{"formula": "Zn3CdS3Se", "sg": "R3m", "case": "+1.5% shear deformation between [0001] and [11-20]", "xc": "PET-MAD-S 1.6 (machine-learned potential)", "elastic strain energy [meV atom⁻¹]": 0.273, "shear stress component [GPa]": 0.295}
{"formula": "V2Pd intermetallic", "sg": "Fd-3m", "xc": "SCAN+rVV10", "mean atomic volume [Å^3/atom]": 13.4}
{"formula": "Au4CuIn intermetallic", "sg": "P3m1", "xc": "PBEsol", "remark": "doubtful", "avg. NN distance rNN [Å]": 2.774, "unit cell dimension c [Å]": 13.52, "avg. NN distance at the Au site (12 neighbors) [Å]": 2.904}
{"formula": "Ta2AuGa", "sg": "Cmm2", "xc": "PBEsol", "formation enthalpy [eV atom⁻¹]": -0.12}